With r2SCAN+rVV10, we obtain for the reaction La-O + NH3 → La-NH2 + H-O of one molecule with one La-O bond in glassy LaAlO<sub>3</sub> (at one representative 2.33 Å La–O bond, attacked La coordinated by 7 O, leaving O by 1 Al and 2 La at 98° and 131° to that bond) (remark: this method missed its lab check on reaction energies; a learned potential made the glass; other bonds change too; the search is unsure in glasses with a metal) a free energy change of the reaction at 25 °C with every gaseous species at 1 bar of 1.79 eV, a free energy change of the reaction at 400 °C with every gaseous species at 1 bar of 2.43 eV and a free energy change of the reaction at 900 °C with every gaseous species at 1 bar of 3.25 eV.
With r2SCAN+rVV10, we obtain for the reaction Si-OH + HF → Si-F + H2O of one molecule with one Si-OH bond in SiO<sub>2</sub> glass with six Si atoms per OH group (represented by Si<sub>36</sub>O<sub>75</sub>H<sub>6</sub>) (for a representative 1.61 Å bond between the Si under attack (bound to 4 O) and the leaving-group O (bound to 1 H and 1 Si, bond angle 127°)) (remark: this method missed its lab check on reaction energies; the glass is a bond-switching model) a ΔG of reaction with the byproduct outgassed at 25 °C, 1 bar per gas of -0.30 eV, a ΔG of reaction with the byproduct outgassed at 400 °C, 1 bar per gas of -0.34 eV and a ΔG of reaction with the byproduct outgassed at 900 °C, 1 bar per gas of -0.36 eV.
With r2SCAN+rVV10, we obtain for the reaction Hf-O + NH3 → Hf-NH2 + H-O of one molecule with one Hf-O bond in glassy HfSiO<sub>4</sub> (breaking one 1.93 Å bond, chosen for its low saddle-point energy, between an attacked Hf with 6 O ligands and a leaving O linking 2 Hf at an angle of 144°) (remark: this method missed its lab check on reaction energies; a learned potential made the glass; other bonds change too; the search is unsure in glasses with a metal; the attacked bond doesn't fully break) a free energy change of the reaction at 25 °C with every gaseous species at 1 bar of -0.37 eV, a free energy change of the reaction at 400 °C with every gaseous species at 1 bar of 0.26 eV and a free energy change of the reaction at 900 °C with every gaseous species at 1 bar of 1.05 eV.
Calculations on the reaction Sn-O + HF → Sn-F + H-O of one molecule with one Sn-O bond in glassy SnO<sub>2</sub> (for one representative 2.25 Å Sn–O bond, attacked Sn coordinated by 6 O, leaving O by 3 Sn, at 106° and 118° to the breaking bond) with r2SCAN+rVV10 (remark: this method missed its lab check on reaction energies; a learned potential made the glass; other bonds change too; the search is unsure in glasses with a metal; the molecule splits at another bond first) yield a free energy change of the reaction at 25 °C with every gaseous species at 1 bar of 0.99 eV, a free energy change of the reaction at 400 °C with every gaseous species at 1 bar of 1.59 eV and a free energy change of the reaction at 900 °C with every gaseous species at 1 bar of 2.37 eV.
Calculations on the reaction Si-H + HBr → Si-Br + H2 of one molecule with one Si-H bond in amorphous SiN:H network in which H makes up 20% of the atoms (Si<sub>44</sub>N<sub>62</sub>H<sub>26</sub> cell) (one representative 1.47 Å bond, attacked Si coordinated by 1 H and 3 N, leaving H by 1 Si) with r2SCAN+rVV10 (remark: this method missed its lab check on reaction energies; the glass is a bond-switching model) yield a ΔG of reaction with the byproduct outgassed at 25 °C, 1 bar per gas of 0.35 eV, a ΔG of reaction with the byproduct outgassed at 400 °C, 1 bar per gas of 0.46 eV and a ΔG of reaction with the byproduct outgassed at 900 °C, 1 bar per gas of 0.57 eV.
With r2SCAN+rVV10, we obtain for the reaction Si-O + H2O → Si-OH + H-O of one molecule with one Si-O bond in BPSG dielectric containing three boron and two phosphorus atoms per 14 silicon atoms (represented by Si<sub>28</sub>B<sub>6</sub>P<sub>4</sub>O<sub>75</sub>) (breaking one 1.62 Å bond, chosen for its low saddle-point energy, between an attacked Si with 4 O ligands and a leaving O linking 2 Si at an angle of 144°) (remark: this method missed its lab check on reaction energies; the glass is a bond-switching model) a free energy change of the reaction at 25 °C with every gaseous species at 1 bar of 0.09 eV, a free energy change of the reaction at 400 °C with every gaseous species at 1 bar of 0.70 eV and a free energy change of the reaction at 900 °C with every gaseous species at 1 bar of 1.47 eV.
With r2SCAN+rVV10, we obtain for the reaction Si-O + H2 → Si-H + H-O of one molecule with one Si-O bond in carbon-doped oxide (SiCOH) with two CH3 for every three Si (amorphous Si<sub>27</sub>C<sub>18</sub>O<sub>45</sub>H<sub>54</sub> model) (a single 1.63 Å bond, picked for its low TS energy, between the attacked Si (bound to 3 O, 1 C) and the leaving O (bound to 2 Si, bond angle 134°)) (remark: this method missed its lab check on reaction energies; the glass is a bond-switching model) a free energy change of the reaction at 25 °C with every gaseous species at 1 bar of 1.75 eV, a free energy change of the reaction at 400 °C with every gaseous species at 1 bar of 2.21 eV and a free energy change of the reaction at 900 °C with every gaseous species at 1 bar of 2.83 eV.
With r2SCAN+rVV10, we obtain for the reaction Si-O + HF → Si-F + H-O of one molecule with one Si-O bond in borosilicate glass with four B to 15 Si (modelled as Si30B8O72) (at one 1.63 Å bond picked for a low transition state, with the attacked Si bonded to 4 O, and the leaving O to 2 Si at an angle of 133° to the bond) (remark: this method missed its lab check on reaction energies; the glass is a bond-switching model) a free energy change of the reaction at 25 °C with every gaseous species at 1 bar of 0.33 eV, a free energy change of the reaction at 400 °C with every gaseous species at 1 bar of 0.88 eV and a free energy change of the reaction at 900 °C with every gaseous species at 1 bar of 1.59 eV.
With r2SCAN+rVV10, we obtain for the reaction Si-C + HCl → Si-Cl + H-C of one molecule with one Si-C bond in organosilicate glass (SiCOH) with CH2 as a quarter of its bridges (modelled as Si32C16O48H32) (at one 1.84 Å bond picked as typical, with the attacked Si bonded to 3 O and 1 C, and the leaving C to 2 H and 2 Si at angles of 105°, 106° and 132° to the bond) (remark: this method missed its lab check on reaction energies; the glass is a bond-switching model) a free energy change of the reaction at 25 °C with every gaseous species at 1 bar of 1.08 eV, a free energy change of the reaction at 400 °C with every gaseous species at 1 bar of 1.66 eV and a free energy change of the reaction at 900 °C with every gaseous species at 1 bar of 2.42 eV.
Calculations on the reaction Al-O + HF → Al-F + H-O of one molecule with one Al-O bond in glassy Zr<sub>2</sub>Al<sub>2</sub>O<sub>7</sub> (one representative site: d(Al–O) = 1.85 Å, attacked Al neighbors 6 O, leaving O neighbors 2 Al + 1 Zr, ∠Al–O–X = 111°, 114° from this bond) with r2SCAN+rVV10 (remark: this method missed its lab check on reaction energies; a learned potential made the glass; other bonds change too; the search is unsure in glasses with a metal; the molecule falls apart with no barrier; the attacked bond doesn't fully break) yield a free energy change of the reaction at 25 °C with every gaseous species at 1 bar of -0.01 eV, a free energy change of the reaction at 400 °C with every gaseous species at 1 bar of 0.60 eV and a free energy change of the reaction at 900 °C with every gaseous species at 1 bar of 1.39 eV.
With r2SCAN+rVV10, we obtain for the reaction Si-CH3 + CH3OH → Si-OCH3 + CH4 of one molecule with one Si-CH3 bond in amorphous hydrogenated silicon carbonitride (a-SiCN:H) containing 39 at.% hydrogen (Si<sub>36</sub>N<sub>22</sub>C<sub>28</sub>H<sub>54</sub> model) (scission of one 1.87 Å bond chosen for its low-lying transition state, with 2 N and 2 C around the attacked silicon and 3 H and 1 Si around the leaving carbon, whose other bonds lie 109°, 110° and 114° from it) (remark: this method missed its lab check on reaction energies; the glass is a bond-switching model) a ΔG of reaction with the byproduct outgassed at 25 °C, 1 bar per gas of -1.44 eV, a ΔG of reaction with the byproduct outgassed at 400 °C, 1 bar per gas of -1.29 eV and a ΔG of reaction with the byproduct outgassed at 900 °C, 1 bar per gas of -1.08 eV.
Calculations on the reaction Si-O + HBr → Si-Br + H-O of one molecule with one Si-O bond in amorphous Si2N2O (at one 1.63 Å bond picked as typical, with the attacked Si bonded to 2 O and 2 N, and the leaving O to 2 Si at an angle of 135° to the bond) with r2SCAN+rVV10 (remark: this method missed its lab check on reaction energies; a learned potential made the glass) yield a free energy change of the reaction at 25 °C with every gaseous species at 1 bar of 2.72 eV, a free energy change of the reaction at 400 °C with every gaseous species at 1 bar of 3.33 eV and a free energy change of the reaction at 900 °C with every gaseous species at 1 bar of 4.10 eV.
Calculations on the reaction Si-O + NH3 → Si-NH2 + H-O of one molecule with one Si-O bond in amorphous SiO2 of ordinary density, built by bond switching (at one 1.61 Å bond picked as typical, with the attacked Si bonded to 4 O, and the leaving O to 2 Si at an angle of 132° to the bond) with r2SCAN+rVV10 (remark: this method missed its lab check on reaction energies; the glass is a bond-switching model; the attacked bond doesn't fully break) yield a free energy change of the reaction at 25 °C with every gaseous species at 1 bar of 1.87 eV, a free energy change of the reaction at 400 °C with every gaseous species at 1 bar of 2.45 eV and a free energy change of the reaction at 900 °C with every gaseous species at 1 bar of 3.17 eV.
With r2SCAN+rVV10, we obtain for the reaction B-C + HF → B-F + H-C of one molecule with one B-C bond in amorphous SiBCN with 8% H (modelled as Si28B24N54C8H10) (at one 1.64 Å bond picked for a low product, with the attacked B bonded to 1 N and 2 C, and the leaving C to 2 B and 2 Si at angles of 91°, 117° and 121° to the bond) (remark: this method missed its lab check on reaction energies; the glass is a bond-switching model; this glass's gap and easiest reactions may be those of defects; the molecule splits at another bond first) a free energy change of the reaction at 25 °C with every gaseous species at 1 bar of -1.85 eV, a free energy change of the reaction at 400 °C with every gaseous species at 1 bar of -1.27 eV and a free energy change of the reaction at 900 °C with every gaseous species at 1 bar of -0.51 eV.
With r2SCAN+rVV10, we obtain for the reaction Si-Si + H2O → Si-OH + H-Si of one molecule with one Si-Si bond in a-Si:H with C_H = 10 at.% (simulation cell: H<sub>12</sub>Si<sub>108</sub>) (for a typical Si–Si bond of 2.37 Å, with 4 Si neighbors on the attacked atom and 4 on the leaving atom, whose other bonds make angles of 90°, 96° and 116° with this bond) (remark: this method missed its lab check on reaction energies; a learned potential made the glass; some cells of the glass have a lower form) a free energy change of the reaction at 25 °C with every gaseous species at 1 bar of 0.56 eV, a free energy change of the reaction at 400 °C with every gaseous species at 1 bar of 1.18 eV and a free energy change of the reaction at 900 °C with every gaseous species at 1 bar of 1.94 eV.
Calculations on the reaction Si-H + H2 → Si-H + H2 of one molecule with one Si-H bond in Si<sub>40</sub>C<sub>44</sub>H<sub>60</sub> model of a-SiC:H at 42 at% H (one representative 1.5 Å bond, attacked Si coordinated by 1 H and 3 C, leaving H by 1 Si) with r2SCAN+rVV10 (remark: this method missed its lab check on reaction energies; the glass is a bond-switching model; an exchange, so it measures only a rearrangement of the glass) yield a ΔG of reaction with the byproduct outgassed at 25 °C, 1 bar per gas of 0.00 eV, a ΔG of reaction with the byproduct outgassed at 400 °C, 1 bar per gas of 0.00 eV and a ΔG of reaction with the byproduct outgassed at 900 °C, 1 bar per gas of 0.00 eV.
Calculations on the reaction Si-O + HF → Si-F + H-O of one molecule with one Si-O bond in amorphous SiOCN with 11% H (modelled as Si40O40N18C10H14) (at one 1.63 Å bond picked as typical, with the attacked Si bonded to 2 O, 1 N and 1 C, and the leaving O to 2 Si at an angle of 126° to the bond) with r2SCAN+rVV10 (remark: this method missed its lab check on reaction energies; the glass is a bond-switching model; the attacked bond doesn't fully break) yield a free energy change of the reaction at 25 °C with every gaseous species at 1 bar of 1.00 eV, a free energy change of the reaction at 400 °C with every gaseous species at 1 bar of 1.58 eV and a free energy change of the reaction at 900 °C with every gaseous species at 1 bar of 2.35 eV.
Calculations on the reaction Hf-N + HF → Hf-F + H-N of one molecule with one Hf-N bond in glassy Hf<sub>2</sub>Si<sub>2</sub>O<sub>5</sub>N<sub>2</sub> (scission of one 2.21 Å bond chosen for its low-lying transition state, with 3 O and 4 N around the attacked hafnium and 2 Si and 2 Hf around the leaving nitrogen, whose other bonds lie 94°, 94° and 142° from it) with r2SCAN+rVV10 (remark: this method missed its lab check on reaction energies; a learned potential made the glass; other bonds change too; the search is unsure in glasses with a metal; the molecule splits at another bond first; the attacked bond doesn't fully break) yield a free energy change of the reaction at 25 °C with every gaseous species at 1 bar of -0.88 eV, a free energy change of the reaction at 400 °C with every gaseous species at 1 bar of -0.28 eV and a free energy change of the reaction at 900 °C with every gaseous species at 1 bar of 0.49 eV.
Calculations on the reaction Si-O + NH3 → Si-NH2 + H-O of one molecule with one Si-O bond in amorphous organosilicate dielectric (SiCOH) averaging 0.33 methyl groups per silicon atom (simulated as Si<sub>30</sub>C<sub>10</sub>O<sub>55</sub>H<sub>30</sub>) (for one representative 1.62 Å Si–O bond, attacked Si coordinated by 4 O, leaving O by 2 Si, Si–O–Si angle 137°) with r2SCAN+rVV10 (remark: this method missed its lab check on reaction energies; the glass is a bond-switching model) yield a free energy change of the reaction at 25 °C with every gaseous species at 1 bar of 1.74 eV, a free energy change of the reaction at 400 °C with every gaseous species at 1 bar of 2.35 eV and a free energy change of the reaction at 900 °C with every gaseous species at 1 bar of 3.12 eV.
Calculations on the reaction Ti-O + H2 → Ti-H + H-O of one molecule with one Ti-O bond in glassy TiO<sub>2</sub> (for one representative 1.92 Å Ti–O bond, attacked Ti coordinated by 6 O, leaving O by 3 Ti, at 102° and 160° to the breaking bond) with r2SCAN+rVV10 (remark: this method missed its lab check on reaction energies; a learned potential made the glass; other bonds change too; the search is unsure in glasses with a metal; reducing the cations instead may be far more favourable; the attacked bond doesn't fully break) yield a free energy change of the reaction at 25 °C with every gaseous species at 1 bar of 2.21 eV, a free energy change of the reaction at 400 °C with every gaseous species at 1 bar of 2.73 eV and a free energy change of the reaction at 900 °C with every gaseous species at 1 bar of 3.44 eV.
Calculations on the reaction Si-Si + NH3 → Si-NH2 + H-Si of one molecule with one Si-Si bond in amorphous SiOₓ with x = 1.5 (modelled as Si44O66) (at one 2.33 Å bond picked as typical, with the attacked Si bonded to 3 O and 1 Si, and the leaving Si to 1 O and 3 Si at angles of 104°, 108° and 114° to the bond) with r2SCAN+rVV10 (remark: this method missed its lab check on reaction energies; the glass is a bond-switching model) yield a free energy change of the reaction at 25 °C with every gaseous species at 1 bar of 0.58 eV, a free energy change of the reaction at 400 °C with every gaseous species at 1 bar of 1.20 eV and a free energy change of the reaction at 900 °C with every gaseous species at 1 bar of 1.97 eV.
With r2SCAN+rVV10, we obtain for the reaction Ga-O + HF → Ga-F + H-O of one molecule with one Ga-O bond in glassy InGaZnO<sub>4</sub> (one typical site, d(Ga–O) = 1.84 Å, ∠Ga–O–X = 104°, 121° and 135° to this bond, attacked Ga coordination 4 O, leaving O coordination 2 Ga + 2 In) (remark: this method missed its lab check on reaction energies; a learned potential made the glass; other bonds change too; the search is unsure in glasses with a metal; the molecule falls apart with no barrier; the attacked bond doesn't fully break) a free energy change of the reaction at 25 °C with every gaseous species at 1 bar of 0.05 eV, a free energy change of the reaction at 400 °C with every gaseous species at 1 bar of 0.61 eV and a free energy change of the reaction at 900 °C with every gaseous species at 1 bar of 1.33 eV.
With r2SCAN+rVV10, we obtain for the reaction Si-F + HF → Si-F + HF of one molecule with one Si-F bond in 7 at.% F-doped silica glass (SiOF) modeled as Si<sub>36</sub>F<sub>8</sub>O<sub>68</sub> (at one 1.58 Å bond picked for a low transition state, with the attacked Si bonded to F at 1.58, O at 1.60, O at 1.61 and O at 1.61 Å, and the leaving F to Si at 1.58 Å, the 2nd of 2 such) (remark: this method missed its lab check on reaction energies; the glass is a bond-switching model; an exchange, so it measures only a rearrangement of the glass) a ΔG of reaction with the byproduct outgassed at 25 °C, 1 bar per gas of 0.00 eV, a ΔG of reaction with the byproduct outgassed at 400 °C, 1 bar per gas of 0.00 eV and a ΔG of reaction with the byproduct outgassed at 900 °C, 1 bar per gas of 0.00 eV.
With r2SCAN+rVV10, we obtain for the reaction Al-O + CH3OH → Al-OCH3 + H-O of one molecule with one Al-O bond in glassy Al<sub>2</sub>O<sub>3</sub> (single representative site, r(Al–O) = 1.81 Å, 4 O on the attacked Al, 4 Al on the leaving O, angles to the bond 105°/106°/109°) (remark: this method missed its lab check on reaction energies; a learned potential made the glass; other bonds change too; the search is unsure in glasses with a metal; includes a lasting rearrangement of the glass) a free energy change of the reaction at 25 °C with every gaseous species at 1 bar of 4.93 eV, a free energy change of the reaction at 400 °C with every gaseous species at 1 bar of 5.76 eV and a free energy change of the reaction at 900 °C with every gaseous species at 1 bar of 6.82 eV.